According to SCAN+rVV10, TiRhAs (space group F-43m) has an energy of formation of -1.08 eV/atom.